| Formula | Symmetry | Case | Functional | Remark | Result |
|---|---|---|---|---|---|
| Ag3PO4 | C2/c | (1 1 -1) slab, terminated by half a plane of Ag, with O beneath, from the bulk band edges | HSE06 | - | CBM depth below vacuum 4.7 eV |
| double perovskite Sr2NdBiO6 | - | (0 1 0) slab, O-terminated, with O and SrO beneath, from the bulk band edges | HSE06 | 4f levels left out | VBM depth below vacuum 7.0 eV |
| HfCoGe | Pnma | (1 0 1) slab, Ge-terminated, with 2 Hf beneath | r²SCAN | - | site-projected magnetic moment of the outermost Co atoms 0.65 μB |
| Mg2TaN3 | Cmc21 | (100) surface, ending in Mg over N, from the bulk band edges | HSE06 | - | VBM depth below vacuum 5.5 eV |
| ScPSe3S | P-1 | Sc-site vacancy (V_Sc) | r²SCAN+rVV10 with HSE06 band edges | - | number of unpaired electrons in the +2 charge state 1; number of unpaired electrons in the +1 charge state 0.00; number of unpaired electrons in the 0 charge state 1; number of unpaired electrons in the -1 charge state 0.00; number of unpaired electrons in the -2 charge state 1; number of unpaired electrons in the -3 charge state 0.00 |
| alpha-AlF3 | R-3c | neutral F-site vacancy (V_F), F-rich | r²SCAN | - | formation energy before relaxation 7.32 eV; net moment change 1 μB |
| InSiSe3 | C2/m | As-for-Se substitution (As_Se), site 4i at 0.31 0 0.39, in the growth that favours it most | r²SCAN+rVV10 with HSE06 band edges | - | E_f(q = -1, EF = E_VBM) 1.06 eV |
| Y2(CN2)3 | R-3c | Mn on Y's site | r²SCAN with HSE06 band edges | - | emission FWHM at room temperature for electron capture in charge state 0 0.71 eV |
| V6O11 | P-1 | neutral V vacancy, site 2i at 0.19 0.8 0.06, V-rich | r²SCAN+U | - | E_f 4.2 eV |
| SrZn2N2 | P-3m1 | (10-10) slab, terminated by half a plane of Sr, with ZnN beneath | r²SCAN | The ionisation energy lies outside the usual range, so it may be wrong | Sr surface-atom displacement along the outward normal, referenced to the slab center 0.11 angstrom |
| C18H20Cu2I2N2O4S2 | P-1 | - | r²SCAN+rVV10 | - | first-neighbor distance r(H–C) 1.09 angstrom; first-neighbor distance r(C–O) 1.21 angstrom; NN C–C separation 1.39 angstrom; first-neighbor distance r(N–C) 1.39 angstrom; first-neighbor distance r(C–S) 1.80 angstrom; first-neighbor distance r(Cu–S) 2.26 angstrom |
| Pb0.257Sn0.743Te | Fm-3m | random solid solution | r²SCAN+rVV10 | - | mean nearest-neighbour Pb–Te distance 3.23 angstrom; mean nearest-neighbour Sn–Te distance 3.18 angstrom |
| Zn2Sn2As3P | C2 | (110) surface, ending in half a plane of As over Zn, As and Sn, from the bulk band edges | r²SCAN+rVV10 | - | VBM depth below vacuum 4.6 eV |
| Si2ON2 | Cmc21 | Sn on Si's site | r²SCAN with HSE06 band edges | - | E(+/0) - E_VBM 0.41 eV; E_CBM - E(+/0) 6.20 eV; E(0/2-) - E_VBM 4.74 eV; E_CBM - E(0/2-) 1.87 eV |
| La2Mo3O12 | P-421m | (0 0 1) slab, O-terminated, with Mo beneath, from the bulk band edges | r²SCAN | - | VBM depth below vacuum 9.0 eV |
| Ba3SrZn2W2O12 | R3m | Sr vacancy | HSE06 | - | E(2+/2-) - E_VBM 1.02 eV; E_CBM - E(2+/2-) 3.46 eV |